DFT results

* bilayer of H-MoSTe (S-Mo-Te from the bottom) sliding from AbA BcB to AbA CaC stacking, sites labeled bottom to top, uppercase for anions and lowercase for cations: r2SCAN+rVV10 (remark: not checked against measurements; rough, as the gap is nearly or fully closed) change in electrostatic potential difference across the slab (vacuum above minus vacuum below) 18.3 mV, switchable 2D polarisation (half the magnitude of the change in vertical dipole per unit area) 0.081 pC/m, interlayer binding energy (in AbA BcB stacking) 23.25 meV/Å², sliding energy barrier from AbA BcB stacking 23.42 meV per unit cell, sliding barrier per area (out of AbA BcB stacking) 2.410 meV/Å², sliding energy barrier from AbA CaC stacking 9.55 meV per unit cell